DFT results

At the GAM level, Bi₂O₂Se (I4/mmm) (+0.5% strain applied along the [100] axis) shows a calculated band gap of 0.17 eV.

According to DFT-LDA, Zn₂Ag₂Ca (I4/mmm) has a density of states within about 0.2 eV of the Fermi level of 0.443 states/eV per atom.

According to MEAM (force field), C15 Co₂Ti ([001], [110] shear strain component = +3.6%) has an energy relative to the unstrained cell of 4.856 meV/atom and a shear stress of 3.570 GPa.

At the DFT (PBEsol) level, Cd2Mg2SeTe3 (Pmm2) shows a formation energy of -0.66 eV per atom.

At the DFT (PBEsol) level, Bi₂LaO₄Br (P4/mmm) shows a volume of 18.0 Å³ per atom.

At the GFN1-xTB (tight binding) level, ordered Sn₀.₂₅Si₀.₇₅ (P3m1) (-1% strain applied along the [0001] axis) shows an energy relative to the unstrained cell of 0.965 meV/atom and a uniaxial stress, positive in tension of -1.317 GPa.

According to PET-OMat-S (machine-learned potential), SnAg₂STe₂ (Cmc2₁) has a bulk modulus of 39 GPa.

At the DFT (PBEsol) level, zinc-blende Si₀.₅Ge₀.₅ (+0.75% strain applied along the [110] axis) shows a volume of 21.3 Å³ per atom.